Q: What does HSE06 hybrid DFT give for ordered Hg0.2Mg0.8S (I-4) (+4.5% uniaxial strain along [110])?
A: The average volume per atom is 23 Å³/atom.

Q: What does optB88-vdW give for Ag2HgBr2I2 (P1)?
A: The average volume per atom is 35 Å³/atom.

Q: What does HSE06 hybrid DFT give for Al2NP (R3m) (at 8 GPa)?
A: The average volume per atom is 14 Å³/atom.

Q: What does r2SCAN meta-GGA give for Al6NP4As (P3m1) (at 8 GPa)?
A: The average volume per atom is 18 Å³/atom.

Q: What does r2SCAN+D3(BJ) give for V5Se2 (I4/mmm)?
A: The average volume per atom is 15 Å³/atom.

Task: estimate the N12 result for Zr4RhMn (I422).
Answer: average volume per atom 19 Å³/atom

Task: estimate the r2SCAN meta-GGA result for AuPbBi (P3m1).
Answer: average volume per atom 30 Å³/atom

Q: What does MACE-MPA-0 (machine-learned potential) give for FePtNi4 (C2/m)?
A: The average volume per atom is 12 Å³/atom.

Q: What does MACE-MPA-0 (machine-learned potential) give for Sr2ZrIrO6 (C2/m)?
A: The average volume per atom is 14 Å³/atom.

Task: estimate the PET-OMat-S (machine-learned potential) result for ordered In0.6Al0.4P (C2/m) (-2.4% biaxial strain in the (001) plane).
Answer: average volume per atom 19 Å³/atom

Q: What does rev-vdW-DF2 give for TiBr2Cl (Amm2) (+0.5% biaxial strain in the (100) plane)?
A: The average volume per atom is 27 Å³/atom.

Task: estimate the MACE-MPA-0 (machine-learned potential) result for MnNiV2O7 (C2) (remark: not the ground state).
Answer: average volume per atom 13 Å³/atom

Q: What does r2SCAN meta-GGA give for SrPbCl6 (R-3)?
A: The average volume per atom is 31 Å³/atom.

Q: What does HSE06 hybrid DFT give for Mg2CrTaN4 (P2/m) (-0.75% uniaxial strain along [100])?
A: The average volume per atom is 10 Å³/atom.

Q: What does MACE-MPA-0 (machine-learned potential) give for V2CrMo3Mn6 (I4mm) (at 4.5 GPa)?
A: The average volume per atom is 12 Å³/atom.

Q: What does DFT (PBEsol) give for Ti4NbCo5 (P4/mmm) (-0.8% biaxial strain in the (100) plane)?
A: The average volume per atom is 13 Å³/atom.

Task: estimate the DFT (PBEsol) result for PbSn2Se3 (Immm).
Answer: average volume per atom 27 Å³/atom

Task: estimate the vdW-DF-cx result for 3R-NbS2 (at 1 GPa).
Answer: average volume per atom 19 Å³/atom

Q: What does r2SCAN meta-GGA give for Fe12Si5 (R32)?
A: The average volume per atom is 12 Å³/atom.

Q: What does SG4 give for Zr3TaGa2 (P-3m1)?
A: The average volume per atom is 19 Å³/atom.

Task: estimate the HSE06 hybrid DFT result for Cu6SiO8 (F-43m).
Answer: average volume per atom 15 Å³/atom

Q: What does rev-vdW-DF2 give for Pt5S3Se6Te (P3m1)?
A: The average volume per atom is 20 Å³/atom.

Q: What does DFT (PBEsol) give for Ti2Nb2WRu3 (P4/mmm)?
A: The average volume per atom is 15 Å³/atom.

Task: estimate the DFT (PBEsol) result for Ag3HfF7 (Cm).
Answer: average volume per atom 14 Å³/atom